Simulation summary

| compound | system | method | mean bond length from W to the ligand's carboxyl O [Å] | mean bond length from W to oxo [Å] | mean bond length from W to hydroxide [Å] | mean bond length from W to water [Å] | number of hydrogen bonds donated to the outer waters | number of hydrogen bonds accepted from the outer waters |
|---|---|---|---|---|---|---|---|---|
| [WO2(C2H4O2)(OH)2(H2O)]⁰(aq) | octahedral, singlet, ligand bound by 1 carboxyl O, protonated at carboxyl O; ligand, in any protonation state: acetate | B3LYP-D4/C-PCM with 12 explicit outer waters | 2.464 | 1.751 | 1.923 | 2.219 | 4 | 3 |